Calculated properties

monoclinic Ta4CO (C2/m) | SevenNet-0 (machine-learned potential) | modulus of rigidity (Hill average): 74.20 GPa | Young's modulus (Voigt–Reuss–Hill average): 202.6 GPa | Poisson's ratio from the Hill-averaged bulk and shear moduli: 0.365 | longitudinal acoustic velocity (polycrystalline average): 4.847 km s⁻¹ | shear sound speed (polycrystalline): 2.235 km s⁻¹ | θD^el: 311.0 K
trigonal Ga4B2As3Sb3 (P3m1), biaxially strained by +1.5% in the (0001) plane, cell otherwise fixed | r²SCAN | lowest zone-center optical phonon frequency (negative if imaginary): 35.96 1/cm
Cd4Zn2SeS3Te2 (C2), -3% biaxial strain in the (001) plane | HLE17 | computed direct gap Eg,dir: 1.461 eV
tetragonal Rb4GaBr5 (I4) | PBEsol | V/N: 38.0 Å^3/atom